Computed values

Task: estimate the r2SCAN result for the 119Sn Mössbauer spectrum of Ba3Ag2Sn2 in C2/m.
Answer: isomer shift (IS) at the Sn site relative to CaSnO3 or SnO2 2.03 mm/s, quadrupole splitting (QS) at the Sn site -1.14 mm/s, zz component of the Sn electric-field-gradient tensor in its principal axis system 13.5 ×10²¹ V/m² and EFG asymmetry parameter η at the Sn site 0.34

Q: What does r2SCAN give for the 119Sn Mössbauer resonance in intermetallic SrCaSn in Pnma, no. 62?
A: The isomer shift (IS) at the Sn site relative to CaSnO3 or SnO2 is 1.79 mm/s, the quadrupole splitting (QS) at the Sn site is 0.20 mm/s, the zz component of the Sn electric-field-gradient tensor in its principal axis system is -2.16 ×10²¹ V/m² and the EFG asymmetry parameter η at the Sn site is 0.97.